{"formula": "monoclinic IrSnSe₄", "sg": "No. 12", "case": "-0.8% equibiaxial strain in (100)", "xc": "r²SCAN+D3(BJ)", "longest Sn–neighbour distance in the first coordination sphere [angstrom]": 2.712, "out-of-plane strain normal to (100) [%]": 0.606}
{"formula": "rhombohedral In₅NP₂As₂", "sg": "No. 160", "xc": "GFN1-xTB (tight binding)", "remark": "without LO-TO splitting", "highest phonon wavenumber at q = 0 (without LO–TO splitting) [cm-1]": 444}